Computed values

At the HISS level, an O vacancy with added H and F near the interface of amorphous SiO2 on amorphous InGaZnO4 (6.4 Å into the amorphous InGaZnO4 from interface 1) (remark: one site in one model; a nearby site is lower; a lower state of another sort isn't counted; a lower structure may be missing; not checked against measurements) shows a binding energy (positive if bound) relative to a free H atom and a free F atom (charge +2 before and after) of 8.40 eV, a binding energy (positive if bound) relative to a free H atom and a free F atom (Fermi level at the VBM of amorphous InGaZnO4) of 8.40 eV and a binding energy (positive if bound) relative to a free H atom and a free F atom (Fermi level at mid-gap of amorphous InGaZnO4) of 8.40 eV.
According to r2SCAN-D4/SMD//B3LYP-D4 with 12 explicit outer waters, the aqueous equilibrium [VO(H2O)5]²⁺ + H2PO4⁻ ⇌ [VO(H2PO4)(H2O)4]⁺ + H2O (ligand, in any protonation state: phosphate) (remark: the same calculation in ωB97M-V/SMD missed its lab check; the method's mean absolute error on like measurements is 2.9 log units; a structure keeps a stray imaginary mode) has a log10 of the binding constant at 25 °C of 1.9.
According to r2SCAN+rVV10, a shorted capacitor of polar (Pca21) ZrO2 (001) between Ti-ended TiN(111) electrodes (8 cation planes thick, rock-salt TiN strained to fit the film, abrupt single-domain model, polarization counted from cubic fluorite, polarized from bottom to top, with one O moved from the film's outermost layer into the electrode at the bottom interface, one per 80 Å², neutral cell, planes counted from the interface that the polarization points away from) (remark: not checked against measurements; an electrode reconstructed; the defect may be spread over several sites) has a mean cation Bader charge in cation plane 7 of 2.64 e and a mean cation Bader charge in cation plane 8 of 1.90 e.
At the r2SCAN level, an extra H₂O molecule, whole or dissociated into two OH groups, in amorphous Ga-Zn oxide (Ga:Zn = 5:1) (at a site beside a void where it rests at charge 0 as a whole molecule, with O bonded to Ga at 1.96 Å, Fermi level at the conduction band minimum, against water vapour) (remark: a learned potential made the glass; not checked against measurements, and a related check on crystals missed; without dispersion; one site in one model) shows a formation energy (charge 0) of -1.32 eV.
At the r2SCAN level, an O atom (bonded to 1 In, 1 Ga and 2 Zn; to 1 In, 1 Ga and 1 Zn without the defect; 2.73 Å from the defect) at interstitial H (charge -1; as H on metal; nearest metals Ga at 1.6 Å, Zn at 1.9 Å, Zn at 3.1 Å, In at 3.2 Å and In at 3.3 Å) in amorphous phase of In-Ga-Zn-O with 2:1:3 cation stoichiometry (remark: not checked against measurements; a learned potential made the glass; usually not the lowest form at this charge; includes a lasting rearrangement of the glass; without the cell's charged background, about 0.2 eV higher per unit of positive charge; with the core hole its sign may differ) shows an initial-state O 1s binding-energy shift (relative to its element's mean in the defect-free film) of 0.25 eV and an initial-state O 1s binding-energy shift (relative to the same atom without the defect) of 0.62 eV.
According to HSE06, the Si$_\text{N}$ defect in α-gallium mononitride has a displacement of the Si atom from the lattice site (charge +3) of 1.81 Å.
According to HSE06, a vacant Si site near the boundary between Al$_{2}$O$_{3}$ and a Si(001) substrate (3.0 Å into the Si from interface 2, the lower (001) face of Si against Al2O3, at a site bonded to 4 Si) (remark: one site in one model; one charge is only metastable; includes a wider rearrangement of the stack; not converged with the cell's size; this method missed its lab check; includes rebonding) has a vertical level above valence band of Si (charge -3 to -2) of 1.13 eV, a relaxation energy after the vertical transition (charge -3 to -2) of 0.21 eV and a mass-weighted displacement ΔQ between the charge states (-2/-3) of 6.6 amu^½ Å.
According to RPBE//rev-vdW-DF2, SiBr2 adsorbed on Si-terminated HfSi(210) (axes b < c < a) (remark: the same calculation in rev-vdW-DF2 missed its lab check; some starts fell apart, so it may be short-lived) has an adsorption energy (negative if bound) of -1.86 eV and a formation energy (against HBr(g), SiH4(g) and H2(g)) of -1.99 eV.
At the B3LYP-D4/C-PCM level, the third transition state in the aqueous cleavage of the Si-N bond of SiF3-NHSi(OH)3 (a cluster model of silicon nitride) by water (3 further explicit waters, in pure water, associative path; at this point: H transfer) shows a Si-N distance (bond to the leaving group) of 1.803 Å and a magnitude of the imaginary frequency of 962 cm-1.
According to BEEF-vdW on rev-vdW-DF2 geometries, an ordered monolayer of the phosphonic acid C10H6F17O3P (R-PO(OH)2 → RPO3H* + H*, R = 1H,1H,2H,2H-perfluorodecyl, H* on a surface anion) on bare β-Ga2O3(010) (1.46 molecules per nm², 1 per cell) (remark: not checked against measurements; the uncoated surface has a lower, rebuilt form; protons moved, so the layer isn't quite the equation's product) has a reaction energy per molecule (from the uncoated surface and the gas, negative if favourable) of -4.50 eV.
At the r2SCAN+rVV10//rev-vdW-DF2 level, SiH$_{3}$CH$_{3}$ on Ru/Si-terminated RuSi(110) (CsCl type) with 7.2 Cl/nm² precoverage (lateral cell area: 0.97 nm²) (remark: the same calculation in rev-vdW-DF2 missed its lab check on clean surfaces; the layer rearranges into a higher form than its reference, and a lower one may exist) shows an adsorption energy (negative if bound) of -1.06 eV.
At the r2SCAN level, a Ga atom (bonded to 4 O; 2.70 Å from the defect) at interstitial H (charge +1; as a hydroxyl; nearest metals Ga at 2.3 Å, In at 2.6 Å, In at 2.6 Å, Ga at 2.7 Å and Ga at 2.7 Å) in amorphous indium-gallium oxide (1:2 In:Ga) (remark: not checked against measurements; a learned potential made the glass; without the cell's charged background, about 0.2 eV higher per unit of positive charge; with the core hole its sign may differ) shows an initial-state Ga 1s binding-energy shift (relative to its element's mean in the defect-free film) of 0.04 eV and an initial-state Ga 1s binding-energy shift (relative to the same atom without the defect) of 0.16 eV.
At the r2SCAN level, a nearest-neighbor Zn$_\text{i}$–N$_\text{O}$ pair in B4 zinc monoxide (minimum-energy configuration at every charge state) (remark: not checked against measurements) shows a lowest principal value of the elastic dipole (positive if it expands the crystal) (charge +1, Fermi level at the valence band top) of 10.5 eV, a middle principal value of the elastic dipole (positive if it expands the crystal) (charge +1, Fermi level at the valence band top) of 13.5 eV and a highest principal value of the elastic dipole (positive if it expands the crystal) (charge +1, Fermi level at the valence band top) of 14.5 eV.
At the r2SCAN+rVV10 level, the reaction NH2* → NH* + H* (ligand's decomposition on a metal; following NH3 → NH2* + H) on pristine Cu(111) surface (lateral cell area of 0.88 nm²) shows a zero-point correction to the activation barrier of -0.20 eV and a zero-point correction to the reaction energy of -0.14 eV.
According to PBEsol on HSE06 geometries, a nearest-neighbor N$_\text{O}$–Ga$_\text{In}$ pair in bixbyite indium sesquioxide in Ia-3 (charge 0, spin 1/2, on the In site with 6 O at a mean 2.19 Å, about C1 symmetry, nucleus: In with 5 O at 2.10 to 2.22 Å and 1 N at 2.49 Å, 2.49 Å from the atom with the most spin) has a quadrupole coupling eQVzz/h of ¹¹⁵In of -117 MHz and a net spin on the atom (in its Voronoi cell) of 0.014 electrons.
According to TASK, interstitial silicon near the interface of SiO$_{2}$ on Si$_{3}$N$_{4}$ (4.9 Å into amorphous SiO$_{2}$ from interface 2, bonded to 3 O at charge +4 and to 1 O + 2 Si at charge -2) (remark: one site in one model; shallow levels aren't counted; includes a wider rearrangement of the stack; probably a metastable form; the defect moves or rebonds away from this site; its depth differs with its charge) has a stable charge with the Fermi level at the VBM of amorphous Si3N4 of 3 e.